Cd3SnSe2Te2 (Fmm2, #42) was studied in HSE06 hybrid DFT (remark: without LO-TO splitting), where its highest Γ-point phonon frequency equals 140 cm⁻¹.
Within HSE06 hybrid DFT, Ti2ZnGe (I4/mmm, #139) is found to have a calculated band gap Eg of 0.0 eV.
Sc3As2S (Immm, #71) (at 15 GPa) was studied in r2SCAN+D3(BJ), where its volume per atom equals 17 Å^3/atom.
ZrAgInAl (Pmmm) was studied in MS-B86bl, where its formation enthalpy equals -0.4 eV per atom.
NbTi3C2 (Pm, #6) was studied in DFT (PBEsol), where its electronic DOS in a window of about ±0.2 eV centered on the Fermi energy equals 0.683 states/eV per atom, its isotropic shear modulus μ (Hill approximation) equals 53.78 GPa, its Young's modulus (Voigt–Reuss–Hill average) equals 145.6 GPa, its Drude plasma energy ħω_p averaged over directions equals 3.943 eV, its ρ × λ (directional average) equals 11.46 10⁻¹⁶ Ω m² and its Voigt-Reuss-Hill Poisson ratio ν_VRH equals 0.354.
Within r2SCAN meta-GGA, NbOs3 (Pm-3m, #221) is found to have a calculated band gap Eg of 0.0 eV.
Within DFT (PBEsol), NaCrTiS4 (Cm, #8) (at 5 GPa) (remark: without LO-TO splitting) is found to have a highest Γ-point phonon frequency of 424 cm⁻¹.
Ge4SnC3 (P3m1, #156) was studied in GFN1-xTB (tight binding), where its lowest zone-center optical phonon frequency (negative if imaginary) equals 32.99 cm⁻¹.
CuAl2AsSe2 (I-4m2, #119) was studied in DFT (PBEsol), where its elastic modulus C13 equals 58.35 GPa, its elastic modulus C33 equals 99.46 GPa, its elastic modulus C44 equals 41.04 GPa, its Voigt-Reuss-Hill Poisson ratio ν_VRH equals 0.310, its polycrystalline P-wave velocity equals 5.089 km/s and its shear sound speed (polycrystalline) equals 2.671 km/s.
Within r2SCAN+D4, NaCuC2 (P4/mmm, #123) (remark: doubtful) is found to have a static εr of 6.
Within r2SCAN meta-GGA, La3YAl8 (P3m1, #156) is found to have a ρab (phonon-limited, 300 K) of 65.13 micro-ohm cm, a ρc (phonon-limited, 300 K) of 56.06 micro-ohm cm, a dimensionless electron–phonon coupling λel-ph of 0.660 and an electron mean free path at room temperature of 3.411 nm.
Ti2Ir3Al (P4/mmm, #123) was studied in DFT (PBEsol), where its elastic modulus C33 equals 371.2 GPa, its elastic modulus C44 equals 107.6 GPa, its Voigt-Reuss-Hill Poisson ratio ν_VRH equals 0.304, its polycrystalline P-wave velocity equals 5.402 km/s, its shear sound speed (polycrystalline) equals 2.865 km/s and its elastic Debye temperature θD equals 393.6 K.
Ba2FeAuN (P4/mmm, #123) was studied in DFT (PBEsol), where its formation enthalpy equals -0.5 eV per atom.
Cu2AlGaS2Se2 (C2, #5) was studied in HSE06 hybrid DFT, where its volume per atom equals 20 Å^3/atom.
Na2LiAsSe4 (I-4, #82) was studied in PET-OMat-S (machine-learned potential) (remark: doubtful: the cell is unstable against strain in DFT), where its elastic modulus C11 equals 39.43 GPa, its elastic modulus C12 equals 14.62 GPa, its elastic modulus C13 equals 17.87 GPa, its elastic modulus C33 equals 20.94 GPa and its elastic modulus C44 equals 10.39 GPa.
ZrS2Br2 (C2/m, #12) (+2% biaxial strain in the (001) plane) was studied in PET-OMat-S+D3(BJ) (machine-learned potential) (remark: without LO-TO splitting), where its highest Γ-point phonon frequency equals 533 cm⁻¹.